Simulation summary

La2P2SeS (Pnma) by DFT-r2SCAN -> energy of mixing ΔE<sub>mix</sub> (reference states: LaPS and LaPSe, both in space group Pnma) 18.20 meV/atom